Tc₂C (space group #194)
functional: r2SCAN
field gradient Vzz (Tc): -5.57 ×10²¹ V/m²
field gradient's asymmetry (Tc): 0.00
quadrupole coupling size (Tc): 17.4 MHz
highest NQR line (Tc): 2.89 MHz
field gradient Vzz (C): -0.19 ×10²¹ V/m²
field gradient's asymmetry (C): 0.00